Computed values

the reaction Ni(CH2CHCH2)(CH2CHCH)* → Ni(CH2CHCH2)* + CH2CHCH* on Ni/Si-terminated NiSi(010) (axes b < a < c) | r2SCAN+rVV10//rev-vdW-DF2 (remark: the same calculation in rev-vdW-DF2 missed its lab check) | activation barrier from the adsorbed reactant 0.67 eV
reaction Ti(N(CH3)2)Cl* → Ti(N(CH3)2)* + Cl* on Si/Ti-terminated Ti5Si3(0001) | rev-vdW-DF2 (remark: this method missed its lab check; the program warned about an electronic state) | activation barrier from the adsorbed reactant 0.41 eV
the reaction SiH3N(CH3)2* → SiH2N(CH3)2* + H* on Si-terminated C54-TiSi2(111) precovered with 3.7 N(CH3)2 per nm², 1.36 nm² cell | rev-vdW-DF2 (remark: this method missed its lab check on clean surfaces' barriers; an adsorbed state may be short-lived; it may split as it lands; the layer rearranges into a higher form than its reference, and a lower one may exist) | activation barrier from the adsorbed reactant 0.51 eV
bond scission in Co(CH2CHCH2)(CO)3* to give Co(CO)3* and CH2CHCH2* on Si-terminated CoSi2(111) with a pre-existing Co adlayer of 6.1 atoms per nm², surface cell area 1.49 nm² | rev-vdW-DF2 (remark: this method missed its lab check on clean surfaces' barriers; a bond is so stretched that an adsorbate may be little more than its pieces; the barrier may be far too high, as the path may not begin at the reactant's lowest pose; a lower path, on which other bonds change too, may exist; only an estimate, as no saddle converged) | activation barrier from the adsorbed reactant 1.00 eV
reaction Si(CH3)2(N(CH3)2)* → Si(CH3)(N(CH3)2)* + CH3* on W(110) | r2SCAN+rVV10//rev-vdW-DF2 (remark: the same calculation in rev-vdW-DF2 missed its lab check) | activation barrier from the adsorbed reactant 0.58 eV
reaction MoH2(EtCp)2* → MoH2(cyclo[C(CHCH3)CHCHCHCH])(EtCp)* + H* on Mo(110) precovered with 9.1 NH per nm², surface cell area 1.75 nm² | rev-vdW-DF2 (remark: this method missed its lab check on clean surfaces' barriers; the layer rearranges into a higher form than its reference, and a lower one may exist; an adsorbate's ring lies on the surface, and has nearly left its metal; the layer has a lower arrangement that the search missed) | activation barrier from the adsorbed reactant 0.50 eV
CHOH(ads) → COH(ads) + H(ads) on RuAl(110) with mixed Al/Ru termination | rev-vdW-DF2 (remark: this method missed its lab check; the saddle is mainly another motion than the bond's breaking) | activation barrier from the adsorbed reactant 0.33 eV
loss of one H atom from adsorbed (CH3)2NNH2 to the Ir(111) surface, leaving CH3N(CH2)NH2* and H*, at a PF3 precoverage of 2.9 per nm², surface cell area 1.03 nm² | rev-vdW-DF2 (remark: this method missed its lab check on clean surfaces' barriers) | activation barrier from the adsorbed reactant 0.91 eV | energy of the transition state less that on the clean surface, both relative to the gas 0.04 eV